Simulation summary

rigid-ion Morse (force field) run on TiSi₂O₆ in C2, no. 5, under biaxial strain of +1% in the (100) plane finished: energy relative to the unstrained cell = 0.456 meV/atom, mean in-plane stress, positive in tension = 0.481 GPa
Tersoff (force field) run on wurtzite GaN in P63mc, +2% biaxial strain in the (0001) plane finished: energy relative to the unstrained cell = 11.64 meV/atom, mean in-plane stress, positive in tension = 8.012 GPa
PET-OMat-S (machine-learned potential) run on ordered Cd₀.₅Zn₀.₅O in P3m1, no. 156, under biaxial strain of +0.75% in the (0001) plane finished: energy relative to the unstrained cell = 0.745 meV/atom, mean in-plane stress, positive in tension = 1.068 GPa
PET-MAD-S 1.6 (machine-learned potential) run on β-SnTe, under biaxial strain of -2% in the (110) plane finished: energy relative to the unstrained cell = 5.805 meV/atom, mean in-plane stress, positive in tension = -1.476 GPa
SevenNet-0 (machine-learned potential) run on CoAl in Cm, -1% biaxial strain in the (010) plane (remark: doubtful: it relaxed to a cell whose proportions differ from the given one's by over 8%) finished: energy relative to the unstrained cell = 1.083 meV/atom, mean in-plane stress, positive in tension = -1.400 GPa
PBE+D3(BJ) run on AlGa3B4N4P4 in P-6m2, +3% biaxial strain in the (0001) plane, other dimensions held finished: energy relative to the unstrained cell = 43.48 meV/atom, mean in-plane stress, positive in tension = 14.79 GPa
SevenNet-0 (machine-learned potential) run on Sr₂ZrRuO₆ in C2/m, no. 12, -1.6% uniaxial strain parallel to [001] finished: energy relative to the unstrained cell = 1.862 meV/atom, uniaxial stress, positive in tension = -2.715 GPa
PET-OMAD-S (machine-learned potential) run on LiNbO3 in P21/c, -2.25% uniaxial strain along [100] finished: energy relative to the unstrained cell = 0.968 meV/atom, uniaxial stress, positive in tension = -1.147 GPa
CHGNet 0.3.0 (machine-learned potential) run on Ti5NbN6 in C2/m, +1.5% biaxial strain in the (001) plane finished: energy relative to the unstrained cell = 4.084 meV/atom, mean in-plane stress, positive in tension = 4.400 GPa
PBE+D3(BJ) run on BiSb₃SeTe₅ in R3m, no. 160, under biaxial strain of +1% in the (0001) plane finished: energy relative to the unstrained cell = 1.344 meV/atom, mean in-plane stress, positive in tension = 0.692 GPa
PBEsol run on TaNbCo4 in P-6m2, +2% biaxial strain in the (0001) plane, other dimensions held (remark: doubtful) finished: energy relative to the unstrained cell = 15.18 meV/atom
r2SCAN run on HfSiO₄ in I4₁/amd, no. 141, +3.38% [100]/[001] shear strain finished: energy relative to the unstrained cell = 4.470 meV/atom, shear stress = 3.925 GPa
MACE-MPA-0 (machine-learned potential) run on LiZnSb in P4/nmm, +1.5% biaxial strain in the (100) plane, other dimensions held finished: energy relative to the unstrained cell = 1.689 meV/atom, mean in-plane stress, positive in tension = 0.839 GPa
EAM (force field) run on Fe2PtNi in Pmm2, -0.5% biaxial strain in the (010) plane finished: energy relative to the unstrained cell = 0.561 meV/atom, mean in-plane stress, positive in tension = -1.553 GPa
SevenNet-l3i5 (machine-learned potential) run on Sr₂TiMnO₆ in P4/mmm, no. 123, under biaxial strain of +1.6% in the (001) plane (remark: not the ground state) finished: energy relative to the unstrained cell = 4.795 meV/atom, mean in-plane stress, positive in tension = 3.975 GPa
PET-OMAD-S (machine-learned potential) run on KBiHf₂O₆ in Amm2, no. 38, +4.5% biaxial strain parallel to (001), zero out-of-plane strain finished: energy relative to the unstrained cell = 58.97 meV/atom, mean in-plane stress, positive in tension = 13.65 GPa
r2SCAN run on Ag₂CuSn in Pm, no. 6, under biaxial strain of -1.2% in the (001) plane (remark: doubtful) finished: energy relative to the unstrained cell = 1.250 meV/atom
PBE run on rock-salt BaS in Fm-3m, -1% uniaxial strain along [001] finished: energy relative to the unstrained cell = 0.975 meV/atom, uniaxial stress, positive in tension = -0.907 GPa
CHGNet 0.3.0 (machine-learned potential) run on SbVTe₄, nanosheet, -1.5% in-plane uniaxial strain perpendicular to the shortest lattice vector (remark: doubtful: it relaxed to a cell whose proportions differ from the given one's by over 8%) finished: energy relative to the unstrained cell = 0.212 meV/atom, uniaxial stress, positive in tension = -0.098 N/m
non-SCC DFTB (tight binding) run on 3C-SiC in F-43m, -3% biaxial strain in the (001) plane, other dimensions held finished: energy relative to the unstrained cell = 34.18 meV/atom, mean in-plane stress, positive in tension = -19.18 GPa
PET-OMAD-S (machine-learned potential) run on Ca₅CdO₆ in Cm, no. 8, -1.5% uniaxial strain parallel to [100] finished: energy relative to the unstrained cell = 1.330 meV/atom, uniaxial stress, positive in tension = -1.756 GPa
MACE-MPA-0 (machine-learned potential) run on Zn4SSe2Te in Pmm2, +2% uniaxial strain along [100], other dimensions held finished: energy relative to the unstrained cell = 2.731 meV/atom, uniaxial stress, positive in tension = 1.756 GPa
PET-MAD-S 1.6+D3(BJ) (machine-learned potential) run on PtS₂ in P3̄m1, no. 164, under biaxial strain of +1% in the (0001) plane (remark: doubtful: it relaxed to a cell whose proportions differ from the given one's by over 8%) finished: energy relative to the unstrained cell = 2.081 meV/atom, mean in-plane stress, positive in tension = 1.830 GPa
MACE-MPA-0 (machine-learned potential) run on Ti3MoRuCo in P4mm, +0.5% biaxial strain in the (001) plane finished: energy relative to the unstrained cell = 0.783 meV/atom, mean in-plane stress, positive in tension = 1.716 GPa
PET-MAD-S 1.6 (machine-learned potential) run on FeB-type TiSi in Pnma, +2.25% biaxial strain in the (001) plane finished: energy relative to the unstrained cell = 13.50 meV/atom, mean in-plane stress, positive in tension = 6.263 GPa
rigid-ion Morse (force field) run on ZnSnO₃ in R3c, no. 161, +0.75% uniaxial strain parallel to [0001] finished: energy relative to the unstrained cell = 0.475 meV/atom, uniaxial stress, positive in tension = 1.834 GPa
PBEsol+D3(BJ) run on kyawthuite (BiSbO4) in C2/c, +3.6% shear strain between [010] and [001] finished: energy relative to the unstrained cell = 4.987 meV/atom, shear stress = 3.466 GPa
SevenNet-l3i5 (machine-learned potential) run on RuCo5Cu in P-6m2, +3.6% shear strain between [0001] and [1-100] finished: energy relative to the unstrained cell = 3.138 meV/atom, shear stress = 2.353 GPa
PBE run on GeSi₂O₆ in C222, no. 21, +1.5% uniaxial strain parallel to [010] finished: energy relative to the unstrained cell = 0.799 meV/atom, uniaxial stress, positive in tension = 1.243 GPa
PBE run on In₄Al₂P₃As₃ in Pmm2, no. 25, under biaxial strain of -3% in the (001) plane finished: energy relative to the unstrained cell = 13.62 meV/atom, mean in-plane stress, positive in tension = -2.913 GPa
GFN1-xTB (tight binding) run on Ga4AlP4As in Imm2, +1.6% biaxial strain in the (001) plane, other dimensions held finished: energy relative to the unstrained cell = 5.199 meV/atom, mean in-plane stress, positive in tension = 2.234 GPa
PET-OMat-S (machine-learned potential) run on PtCoSi2 in Pmc21, +2.4% uniaxial strain along [100] finished: energy relative to the unstrained cell = 2.241 meV/atom, uniaxial stress, positive in tension = 2.360 GPa